According to PET-OMAD-S (machine-learned potential), hexagonal MgAuBi [P6$_3$/mmc] (remark: without LO-TO splitting) has a top optical phonon of 258 cm⁻¹. According to MACE-MPA-0 (machine-learned potential), tetragonal ordered Ba$_{1.5}$Ca$_{0.5}$Ti$_2$O$_5$ [I4/mmm] (remark: without LO-TO splitting) has a top optical phonon of 574 cm⁻¹.